| formula | symmetry | case | method | remark | result |
|---|---|---|---|---|---|
| TiNi2Si6 | No. 164 | - | LDA | - | density of states within about 0.4 eV of the Fermi level 0.393 states/eV per atom |
| In2SnS5 | No. 1 | Se replacing S (site 2 of 5), 1 in 20 | HSE | - | substitution energy 0.01 eV |
| Na2TlSbI6 | No. 146 | Mg replacing Na (site 1 of 2), 1 in 8 | r²SCAN | - | substitution energy 1.37 eV |
| Rb2PtH6 | Fm-3m | (110) surface, 11.9 Å film | rVV10 | - | calculated band gap 3.83 eV |
| Ba2LaNbO6 | No. 12 | Mn replacing Nb, 1 in 4 | vdW-DF | doubtful: it includes the strain energy of another functional's geometry | substitution energy 5.57 eV |
| K3B6O10Cl | No. 160 | - | HSE | - | calculated widest gap near the Fermi level 6.927 eV; calculated gap between filled and empty levels 6.927 eV |
| Bi2Si3O8Br | P1 | middle pair | BEEF-vdW | - | calculated widest gap near the Fermi level 2.810 eV; calculated gap between filled and empty levels 0.947 eV |
| TiCoNi4Al4 | No. 8 | - | r2SCAN+rVV10 | - | density of states within about 0.2 eV of the Fermi level 0.453 states/eV per atom |
| Ta2W9Mo | - | (10-10) film, about 8 Å thick ({211} on the underlying cubic axes), with Co for the outermost W | HSE | - | net moment 0.43 μB per atom |
| ordered TiTa0.5Nb0.5N2 | No. 139 | (100) face, 10.8 Å film | HSE | - | calculated band gap 0.00 eV |
| Sr4TiCoO8 | No. 65 | neutral missing Sr atom (site 2 of 2), 28-atom cell, from the pure elements | SOGGA | doubtful: it includes the strain energy of another functional's geometry | defect formation energy 7.71 eV |
| TaPt2 | No. 139 | (110) face, 7.2 Å film | HSE03+SOC | doubtful: it includes the strain energy of another functional's geometry | surface energy 1.97 J/m² |